Within r2SCAN, Mg at the Ir(111)‖3C-SiC(111) coincidence interface, SiC being Si-terminated (interfacial solute density of one atom per 0.77 nm², 4:3 surface cells in coincidence at 30°, SiC side strained by 1.9% and 1.9%) (remark: not checked against measurements; an idealized interface, with no sites tried inside the SiC; the conductor would break within itself first; includes a transfer of charge that parted faces wouldn't have) is found to have a fracture-surface segregation energy of a solute from a substitutional site in bulk Ir to the SiC fracture surface, negative if bound of -0.07 eV.